Task: estimate the HSE06 on r2SCAN+rVV10 geometries result for an unsupported (001) nanosheet comprising 6 cationic layers of m-ZrO2 (P21/c) (double-sided NH3 adsorption, 1 per side per 27 Å² cell) (remark: not checked against measurements; sensitive to the arrangement of H; the k-mesh can miss a band edge).
Answer: bulk-referenced electron affinity (average of the two surfaces) 1.99 eV

Q: What does HSE06 on r2SCAN+rVV10 geometries give for an unsupported 4-cation-layer slab model of the (110) surface of cubic fluorite CeO2 (Fm-3m) (unpassivated) (remark: not checked against measurements; the k-mesh can miss a band edge)?
A: The bulk-referenced electron affinity (average of the two surfaces) is 2.65 eV.

Q: What does r2SCAN+rVV10 give for a T-phase (P42/nmc) HfO2 (001) film with 6 layers of metal ions and vacuum on both sides (NH3 adsorbed on both surfaces at 2 per 25 Å² each, indexed to lattice parameters 3.6, 3.6 and 5.2 Å) (remark: not checked against measurements; the lowest empty level may be a vacuum state; it may have no barrier to the lower form; sensitive to the arrangement of H; only metastable; the k-mesh can miss a band edge)?
A: The χ (mean of both faces) is 0.55 eV and the calculated bandgap energy (counting any surface states) is 3.78 eV.

Task: estimate the one-shot HSE06 on r2SCAN+rVV10 orbitals and geometries result for an unsupported (100) nanosheet comprising 6 cationic layers of m-Hf0.5Zr0.5O2 (P21/c) (Hf/Zr alternating plane by plane, εxx = εyy = -1.5%, unpassivated) (remark: not checked against measurements; the k-mesh can miss a band edge).
Answer: bulk-referenced electron affinity (average of the two surfaces) 2.93 eV

Q: What does one-shot HSE06 on r2SCAN+rVV10 orbitals and geometries give for a free-standing slab model of the anatase (I41/amd) TiO2 (112) surface containing 6 cation layers (both surfaces substituted, each with 1 × (3 O → 2 N) per 29 Å²) (remark: not checked against measurements; one-shot gaps come out too wide in this compound; the k-mesh can miss a band edge)?
A: The bulk-referenced electron affinity (average of the two surfaces) is 3.73 eV.

Task: estimate the one-shot HSE06 on r2SCAN+rVV10 orbitals and geometries result for a free-standing SnO2(101) thin film (rutile, P42/mnm, 6 cation layers) (exchange of one O for 2 F on both faces, 1 per face per 27 Å² cell) (remark: not checked against measurements; a one-shot gap may be too wide; the k-mesh can miss a band edge).
Answer: bulk-referenced electron affinity (average of the two surfaces) 7.12 eV

Task: estimate the one-shot HSE06 on r2SCAN+rVV10 orbitals and geometries result for a free-standing (0001) film of 5 cation layers cut from layered hexagonal (P63/mmc) AlN (Miller indices referred to a 3.3 × 3.3 × 4.1 Å cell, clean surface) (remark: not checked against measurements; the k-mesh can miss a band edge).
Answer: bulk-referenced electron affinity (average of the two surfaces) 0.83 eV

Q: What does r2SCAN+rVV10 give for a free-standing wurtzite (P6_3mc) GaN(10-10) slab with 4 cation layers (unpassivated) (remark: not checked against measurements; the k-mesh can miss a band edge)?
A: The bulk-referenced electron affinity (average of the two surfaces) is 3.81 eV.

Q: What does one-shot HSE06 on r2SCAN+rVV10 orbitals and geometries give for a freestanding corundum-type Al2O3 (α phase, R-3c) nanosheet with (11-20) faces and a thickness of 6 cation layers (Miller indices based on a 4.8 × 4.8 × 13.0 Å unit cell, relaxed in-plane lattice constants, areas taken before relaxation, unpassivated) (remark: not checked against measurements; the k-mesh can miss a band edge)?
A: The bulk-referenced electron affinity (average of the two surfaces) is 1.52 eV.

Q: What does one-shot HSE06 on r2SCAN+rVV10 orbitals and geometries give for a free-standing (11-20) film of 5 cation layers cut from hexagonal (P-3m1) La2O3 (Miller indices referred to a 3.9 × 3.9 × 6.1 Å cell, clean surface) (remark: not checked against measurements; the k-mesh can miss a band edge)?
A: The bulk-referenced electron affinity (average of the two surfaces) is -0.31 eV.

Task: estimate the r2SCAN+rVV10 result for a free-standing wurtzite (P6_3mc) ZnO(10-10) slab with 6 cation layers (2×1 slab model with a 34 Å² cross section, 2 H2O added to each of its two faces) (remark: not checked against measurements; sensitive to the arrangement of H; the k-mesh can miss a band edge).
Answer: bulk-referenced electron affinity (average of the two surfaces) 4.58 eV